Calculated properties

r2SCAN+U run on CoCrF5 (space group Immm, #71) finished: ΘCW = -66 K